We ran r²SCAN on the Sc-Mg-Cu compound Sc$_2$MgCu$_2$ (space group P4/mbm) and found that its modulus of rigidity is 22 GPa and its Young's modulus is 60 GPa.
We ran r2SCAN+rVV10 on the Sr-Pd-Sn compound SrPd$_4$Sn$_{12}$ (space group Im$\bar{3}$) and found that its modulus of rigidity is 12 GPa and its Young's modulus is 34 GPa.